Simulation summary

## O vacancy close to the o-Hf0.5Zr0.5O2(100)/a-SiO2 heterointerface, 1.8 Å into the amorphous SiO2 from interface 1, total charge 0, reaction: Si-Si + H2 → Si-H + H-Si
HISS results
remark: one path at one site in one model; may include a change elsewhere in the stack; the products have a lower arrangement; not checked against measurements
final-state energy relative to the isolated neutral site and gas-phase H2: 0.37 eV

## SiH3(NiPr2) adsorbed on Si(100)-(2×1), with one OH and one H on each dimer, and every OH on the same side of the row, coverage 0.85 per nm², intact
RPBE-D3//r2SCAN+rVV10 results
remark: not checked against measurements
adsorption energy (negative if bound): -0.63 eV

## the gas-phase dissociative ionization e⁻ + SiCl(OH)3 → SiCl(OH)2⁺ + OH + 2 e⁻
B2GP-PLYP-D3(BJ)//ωB97X-D3(BJ) results
remark: not checked against measurements
reaction threshold energy from thermochemistry at 0 K: 12.81 eV

## GaAs (gallium arsenide) in F-43m, Ga-site Cr at the 90° As-core Shockley partial, Burgers vector 1/6⟨112⟩, line along ⟨110⟩, glide plane (111), core structure: glide set, with the double-period reconstruction, one defect per 16.0 Å of line
HSE06 on r2SCAN geometries results
remark: not checked against measurements; includes the potential of a charged line, which depends on the cell
core-site defect level (-1/-2) above bulk Ev: 1.01 eV
core-site defect level (-2/-3) above bulk Ev: 1.07 eV

## Si in place of one Rh atom 3.3 Å below the Si-terminated MnP-type RhSi(011) surface, axes b < a < c
rev-vdW-DF2 results
remark: a whole plane shifted sideways, so it may depend on the slab's size
signed vertical distance of Si above the clean slab's top atoms: -3.17 Å
Si displacement from the ideal lattice site: 0.23 Å
shortest distance from the Si atom to another Si atom: 2.48 Å
r(Si–nearest Rh): 2.54 Å
Bader effective charge of Si: 0.28 e
Δr_max (host atoms): 0.40 Å

## hydroxylated α-Al2O3(0001) slab bearing 15.3 bridging OH per square nanometer of surface, band of the antisymmetric C-H stretch of CH3 bonded to N (the lower in wavenumber of 2 such; 2 modes per cell) at the reacting site after the step O-H* + SiMe2(NMe2)2 → O-SiMe2(NMe2)* + HNMe2, 1.4 nm² cell
rev-vdW-DF2 results
remark: the product may have lower forms
avg. bond length (stretching bonds): 1.109 Å

## 3C-SiC in F-43m, Al on C's site, charge +3, 2 unpaired electrons, Al relaxed off the site, like an interstitial beside a vacancy, no free-carrier scattering, 1e20 defects/cm³
HSE06 (partly with r2SCAN force constants) + T-matrix and Boltzmann transport results
remark: the same calculation in r2SCAN missed its lab check on dopants that give free carriers; the defect's scattering is probably a little low; leaves out scattering by the defect's spin or reorientation; from a small supercell, whose images affect the defect strongly
average inverse relaxation time for phonon-defect scattering at 2 THz (force-constant change ΔK only): 0.99 ns⁻¹
average inverse relaxation time for phonon-defect scattering at 3 THz (force-constant change ΔK only): 7.2 ns⁻¹
average inverse relaxation time for phonon-defect scattering at 4 THz (force-constant change ΔK only): 44 ns⁻¹
average inverse relaxation time for phonon-defect scattering at 6 THz (force-constant change ΔK only): 330 ns⁻¹
average inverse relaxation time for phonon-defect scattering at 8 THz (force-constant change ΔK only): 190 ns⁻¹
average inverse relaxation time for phonon-defect scattering at 12 THz (force-constant change ΔK only): 170 ns⁻¹

## hydroxylated rutile-SnO2(110) carrying 4.7 terminal OH nm⁻² and 4.7 bridging OH nm⁻², reaction O-H* + (O)2Sn(NMe2)2* → (O)3Sn(NMe2)* + HNMe2 (later ligand exchange; following O-H* + Sn(NMe2)4 → O-Sn(NMe2)3* + HNMe2 and then O-H* + O-Sn(NMe2)3* → (O)2Sn(NMe2)2* + HNMe2; the grafted Sn is bonded to two O of the surface), 1.29 nm² cell
r2SCAN+rVV10 results
remark: not checked against measurements; sensitive to the slab's thickness; the proton has already passed before the step; the starting fragment isn't quite the equation's
ΔE_rxn (separated products): 1.99 eV
reaction energy to separated products at the most favourable site found: 1.06 eV